{"formula": "CrB-type YSi", "case": "-4.5% uniaxial strain parallel to [010]", "xc": "optPBE-vdW", "remark": "without LO-TO splitting", "highest Γ-point phonon frequency [cm-1]": 357}